Calculated properties

Compound	System	Method	E(triplet) − E(singlet) [eV]
gaseous PdBr2	name: palladium dibromide	PBE0-D3(BJ)//ωB97X-D3(BJ)	0.01